Calculated properties

According to ωB97M-V//ωB97X-D3(BJ), the gas-phase dissociation CH2FBr⁺ → CH2Br⁺ + F (remark: not checked against measurements) has a ΔE of dissociation at 0 K of 2.56 eV.

According to ωB97M-V//ωB97X-D3(BJ), the gas-phase reaction AsO$_2$F⁻ → AsOF + O⁻ (remark: not checked against measurements) has a ΔE of dissociation at 0 K of 4.00 eV.

According to ωB97M-V//ωB97X-D3(BJ), the gas-phase dissociation HfCp2(OMe)2⁺ → HfCp2(OMe) + OCH3⁺ (rearranged) (remark: not checked against measurements) has a ΔE of dissociation at 0 K of 3.86 eV.

At the ωB97M-V//ωB97X-D3(BJ) level, the gas-phase dissociation SiH2(SMe2)⁺ → SiH(SMe2)⁺ + H (remark: not checked against measurements) shows a ΔE of dissociation at 0 K of 2.40 eV.

At the ωB97M-V//ωB97X-D3(BJ) level, the gas-phase reaction TiCl$_3$(NH$_2$)⁻ → TiCl$_2$(NH$_2$) + Cl⁻ (remark: not checked against measurements; unsure, as CCSD(T) disagrees) shows a ΔE of dissociation at 0 K of 2.66 eV.

At the ωB97M-V//ωB97X-D3(BJ) level, the gas-phase dissociation SnH2(NMe2)⁺ → SnH(NMe2) + H⁺ (remark: not checked against measurements) shows a ΔE of dissociation at 0 K of 8.30 eV.

According to ωB97M-V//ωB97X-D3(BJ), the gas-phase dissociation Mo(O)MeCl⁺ → Mo(O)Me⁺ + Cl (remark: not checked against measurements) has a ΔE of dissociation at 0 K of 3.71 eV.

According to ωB97M-V//ωB97X-D3(BJ), the gas-phase dissociation SbHMe⁺ → SbMe + H⁺ (remark: not checked against measurements) has a ΔE of dissociation at 0 K of 8.09 eV.